{"formula": "ordered Cs0.25Rb0.25Li0.5Br", "sg": "Amm2", "xc": "DFT-HSE06", "volume [Å³ per atom]": 33.7}
{"formula": "YZrO2", "sg": "P4/mmm", "xc": "r2SCAN+D3(BJ)", "volume [Å³ per atom]": 12.7}